Ca2FeGeO6 in P21/c / DFT (r2SCAN) / D_calc 4.78 g/cc / decomposition energy (negative if stable) 68 meV per atom / crystal binding energy relative to isolated atoms 5.32 eV per atom
LiMn4C3 (lithium manganese carbide) in P4/mmm / DFT (r2SCAN) / D_calc 4.94 g/cc / decomposition energy (negative if stable) 289 meV per atom / crystal binding energy relative to isolated atoms 4.46 eV per atom / DOS at the Fermi level 0.25 per eV per atom
TaO2(NO3) in P21/c / r²SCAN+rVV10 / D_calc 5.74 g/cc / decomposition energy (negative if stable) 0 meV per atom / crystal binding energy relative to isolated atoms 5.58 eV per atom
Hf6AlP2 (hafnium aluminum phosphide) in P-62m / r²SCAN+rVV10 / D_calc 11.61 g/cc / decomposition energy (negative if stable) 43 meV per atom / crystal binding energy relative to isolated atoms 6.49 eV per atom / DOS at the Fermi level 0.24 per eV per atom